First-principles data

Task: estimate the r²SCAN result for CeNpS4 (space group P4/mmm).
Answer: in-plane (ab) electron effective mass 13 mₑ and electron mass parallel to the c-axis 34 mₑ

Task: estimate the r²SCAN+rVV10 result for C₆H₆N₄S₄ (space group C2/c).
Answer: electron m* at 2° relative to the a axis 1.7 mₑ, electron effective mass along [010] 4.9 mₑ and electron effective mass at 2° from the normal to the ab plane 24 mₑ

Q: What does r²SCAN+U give for the cesium rubidium tungsten fluoride CsRbWF₆ (space group P3̄1c)?
A: The electron mass parallel to the c-axis is 35 mₑ.

Task: estimate the r²SCAN+U result for K2MnNb6Cl18 (space group R-3).
Answer: in-plane (ab) electron effective mass 23 mₑ and electron mass parallel to the c-axis 18 mₑ

Q: What does r²SCAN give for the barium silver zirconium fluoride BaAgZrF₇ (space group Pnma)?
A: The electron effective mass along [010] is 0.66 mₑ, the electron mass parallel to the c-axis is 0.75 mₑ and the me* along a is 0.79 mₑ.

Task: estimate the r²SCAN result for the lithium phosphide Li₃P₁₁ (space group Cm).
Answer: electron m* at 4° relative to the a axis 0.50 mₑ, electron effective mass at 4° from the normal to the ab plane 0.69 mₑ and electron effective mass along [010] 0.99 mₑ

Q: What does r²SCAN give for SrB4O7 (space group Pmn21)?
A: The me* along a is 1.2 mₑ, the electron mass parallel to the c-axis is 1.4 mₑ and the electron effective mass along [010] is 2.1 mₑ.

Task: estimate the r²SCAN result for MgTi₂O₂(PO₄)₂ (space group Fdd2).
Answer: me* along a 5.0 mₑ and electron mass parallel to the c-axis 6.3 mₑ